Computed values

Ga2Nb3Ti (space group #65); PBEsol; density of states within about 0.2 eV of the Fermi level: 0.757 states/eV per atom; shear modulus (Hill average): 59.51 GPa; Young's modulus (Hill average): 158.7 GPa; Poisson's ratio (Hill average): 0.334; longitudinal speed of sound in a polycrystal: 5.480 km/s; transverse speed of sound in a polycrystal: 2.737 km/s
Pd2PtLa2 (space group #71), (0 0 1)-oriented surface, slab thickness = 12.1 Å; HSE06; density of states within about 0.2 eV of the Fermi level: 0.570 states/eV per atom
Mo4W2TaTi2 (space group #12), (1 0 0)-oriented surface, slab thickness = 6.4 Å; r2SCAN+SOC; density of states within about 0.2 eV of the Fermi level: 0.874 states/eV per atom
Sn2Ni (space group #62), (0 1 0)-oriented surface, slab thickness = 6.0 Å; LDA (remark: doubtful); density of states within about 0.2 eV of the Fermi level: 0.681 states/eV per atom
GaZnTi, (11-20) surface slab, thickness t ≈ 8 Å; HSE06; density of states within about 0.2 eV of the Fermi level: 0.445 states/eV per atom
ordered Hf0.5Ti1.5Mn (space group #123), (1 0 1)-oriented surface, slab thickness = 8.6 Å; r2SCAN (remark: doubtful); density of states within about 0.2 eV of the Fermi level: 0.739 states/eV per atom; spin polarisation near the Fermi level: -19.04 %; largest spin moment on one atom: 4.105 μB
TiZrN (space group #12), (0 0 1)-oriented surface, slab thickness = 9.9 Å; PBEsol; density of states within about 0.2 eV of the Fermi level: 0.989 states/eV per atom
Ti2TaGe6 (space group C222), (001) surface, 6.7 Å film; rev-vdW-DF2; density of states within about 0.2 eV of the Fermi level: 0.970 states/eV per atom
Sn2Ti3N5 (space group #12), (1 0 0)-oriented surface, slab thickness = 20.0 Å; BEEF-vdW; density of states within about 0.2 eV of the Fermi level: 0.265 states/eV per atom
AlNiPt2Co2 (space group #99); PBEsol; density of states within about 0.2 eV of the Fermi level: 0.971 states/eV per atom; spin polarisation near the Fermi level: -43.01 %; shear modulus (Hill average): 102.7 GPa; Young's modulus (Hill average): 267.2 GPa; elastic constant C11: 389.1 GPa; elastic constant C12: 118.5 GPa
Sn2NiMg (space group #65), (1 0 0)-oriented surface, slab thickness = 4.6 Å; PBEsol; density of states within about 0.2 eV of the Fermi level: 0.599 states/eV per atom
Heusler InAu2Dy, (1 1 0)-oriented surface, slab thickness = 9.8 Å; PBEsol; density of states within about 0.2 eV of the Fermi level: 2.162 states/eV per atom; spin polarisation near the Fermi level: -75.44 %; largest spin moment on one atom: 4.664 μB